DFT results

At the HSE06 hybrid DFT level, CuGe2As3 in Imm2, #44 shows a formation energy per atom of -0.08 eV per atom. At the DFT (PBEsol) level, intermetallic Ti2WCu in P4/mmm, #123 shows a formation energy per atom of -0.08 eV per atom. According to DFT-LDA, Ge2Se3S in Fmm2, #42 (remark: doubtful: it includes the strain energy of another functional's geometry) has a formation energy per atom of -0.07 eV per atom. At the HSE06 hybrid DFT level, hafnium diphosphide in P6/mmm, #191 shows a formation energy per atom of -0.18 eV per atom. At the rSCAN level, NbCu2 in I4/mmm (remark: doubtful: it includes the strain energy of another functional's geometry) shows a formation energy per atom of 0.07 eV per atom. At the r2SCAN meta-GGA level, barium calcium zinc silicide (BaCaZn2Si2) in P-3m1, #164 shows a formation energy per atom of -0.50 eV per atom. According to optB88-vdW, titanium vanadium antimonide (TiV2Sb) in P42/mmc, #131 (remark: doubtful: it includes the strain energy of another functional's geometry) has a formation energy per atom of -0.19 eV per atom. At the PET-OMat-S (machine-learned potential) level, barium gold silver germanide (BaAuAgGe2) in I-4m2, #119 shows a formation energy per atom of -0.43 eV per atom. At the PET-OMat-S (machine-learned potential) level, manganese silicide (Mn5Si) in Cmmm, #65 shows a formation energy per atom of -0.21 eV per atom. According to PET-OMat-S (machine-learned potential), intermetallic Pt5Zn in P4/mmm, #123 has a formation energy per atom of -0.20 eV per atom. At the MS0 level, sodium thallium indium fluoride (Na2TlInF6) in R3, #146 (remark: doubtful: it includes the strain energy of another functional's geometry) shows a formation energy per atom of -2.49 eV per atom. At the SCAN+rVV10 level, intermetallic LaPd2Cd in R-3m, #166 shows a formation energy per atom of -0.72 eV per atom. According to BLYP, Pt5SiP in P4/mmm (remark: doubtful: it includes the strain energy of another functional's geometry) has a formation energy per atom of -0.11 eV per atom. At the vdW-DF3-opt1 level, Na2Mg2PBi in P4mm, #99 (remark: doubtful: it includes the strain energy of another functional's geometry) shows a formation energy per atom of -0.51 eV per atom. According to DFT-LDA, monoclinic AlNbO4 in C2/m has a formation energy per atom of -3.23 eV per atom. According to PET-OMat-S (machine-learned potential), half-Heusler ZrPdGe has a formation energy per atom of -0.78 eV per atom.